Task: estimate the r2SCAN result for Ca6PdPt5 (Cmmm).
Answer: ρ × λ (worst axis) 34.4 ×10⁻¹⁶ Ω m²